| Compound | Symmetry | Theory | Enthalpy of formation [eV per atom] |
|---|---|---|---|
| tetragonal Ti4ZnBi2 | I4/mcm | r2SCAN+rVV10 | -0.28 |
| tetragonal PbMg15Zn16S32 | I-4m2 | r2SCANh | -1.29 |